First-principles data

Q: What does MN15-L give for K3RbMgAs2 [R3m]?
A: The mean electron mass is 0.21 m_e.

Q: What does rMS-RPBEl give for La2InSn3Al4 [Amm2]?
A: The volume is 24.9 Å³/atom.

Q: What does PBEsol give for In3Ga2P2As3 [C2] (remark: without LO-TO splitting)?
A: The top optical phonon is 341 cm-1.

Task: estimate the HSE06 result for YPd2Ge2 [I4/mmm] (+1% axial strain in the [100] direction) (remark: without LO-TO splitting).
Answer: top optical phonon 266 cm-1

Task: estimate the r2SCAN+D3(BJ) result for Ca2PbBr6 [C2/m] (biaxially strained by +2.4% in the (001) plane).
Answer: longest distance from Br to its first shell of neighbours 3.046 Å and strain normal to the (001) plane -1.818 %

Task: estimate the AM05 result for Ca3Ag2 [Immm].
Answer: energy of formation -0.20 eV/atom

Task: estimate the r2SCAN0 result for ScBiO4 [P2/c].
Answer: calculated band gap 3.60 eV

Task: estimate the PET-OMAD-S (machine-learned potential) result for Cd5MgS4TeSe [Pm].
Answer: energy of formation -0.67 eV/atom

Q: What does rMS-RPBEl give for LaAg2InO4 [P-3m1]?
A: The energy of formation is -1.42 eV/atom.

Q: What does PBEsol give for ScIr2Ga [Fm-3m]?
A: The density of states within about 0.2 eV of the Fermi level is 0.102 states/eV per atom.

Task: estimate the PBEsol result for Sc2Rh6B [Fm-3m] (remark: without LO-TO splitting).
Answer: top optical phonon 630 cm-1

Q: What does HSEsol give for SrPd2In [P63/mmc] (-0.5% axial strain in the [11-20] direction)?
A: The density of states within about 0.2 eV of the Fermi level is 0.366 states/eV per atom, the energy relative to the unstrained cell is 0.260 meV/atom and the uniaxial stress, positive in tension is -0.672 GPa.

Task: estimate the PBEsol result for SrAgIrGe2 [I-4m2].
Answer: energy of formation -0.39 eV/atom

Q: What does optB88-vdW give for Mg2PtPd [P4/mmm]?
A: The volume is 16.0 Å³/atom.

Task: estimate the r2SCAN result for CdHg2Zn2S5 [R3m].
Answer: mean electron mass 0.11 m_e

Task: estimate the r2SCAN result for Ca2AuAg [P4/mmm].
Answer: energy of formation -0.55 eV/atom

Task: estimate the HSE06+BSE result for CsPbCO3F [P-6m2] (+1.5% biaxial strain parallel to (0001), zero out-of-plane strain).
Answer: binding energy of the lowest direct exciton 0.669 eV and refractive index at 589 nm with excitons 1.988

Q: What does PET-OMat-S (machine-learned potential) give for Nb5In [P4/mmm] (+3.6% biaxial strain in the (001) plane)?
A: The volume is 19.6 Å³/atom.

Q: What does PBEsol give for NaGeP [P63mc]?
A: The energy of formation is -0.29 eV/atom.

Q: What does r2SCAN give for rock-salt GeC [Fm-3m]?
A: The calculated band gap is 0.00 eV.

Task: estimate the rVV10 result for hcp Ar (at 2 GPa).
Answer: lowest optical phonon at the zone centre (negative if imaginary) 63.04 cm⁻¹

Q: What does LDA give for CoPtSi [F-43m]?
A: The volume is 13.1 Å³/atom.

Q: What does PBEsol give for TiNbC [R3m]?
A: The lattice constant a is 3.094 Å, the lattice constant c is 14.48 Å, the density is 6.341 g/cm³ and the mean distance to the nearest neighbour is 2.120 Å.

Task: estimate the PBEsol+DMFT result for Ta3Nb [Fm-3m].
Answer: largest lasting moment of a d shell in the paramagnet 0.136 μB, largest instantaneous moment of a d shell 1.733 μB and mass enhancement of the quasiparticles 1.030